Computed values

B at the Σ5 (001) twist grain boundary in bcc Mo (interstitial, 2.01 solute atoms per nm²) was studied in LAK + Landauer transport (remark: the same calculation in r2SCAN missed its lab check on pure metals' clean boundaries; may not be converged), where its segregation-induced change in GB specific resistance equals 0.2 fΩ m², its Sharvin-corrected specific resistance equals 1.39 fΩ m², its mean electron reflection probability equals 62.4 % and its Landauer conductance per unit area equals 0.4494 ×10¹⁵ S/m².